Calculated properties

GaAl₆As₇ in I4̄m2, no. 119
functional: r2SCAN+rVV10
calculated band-gap energy: 1.7 eV